{"formula": "Cu1 Si2 Ta1", "sg": "P4/nmm", "case": "in the HfCuSi2 lattice", "xc": "DFT (LDA)", "density of states within about 0.2 eV of the Fermi energy [states/eV per atom]": 0.256}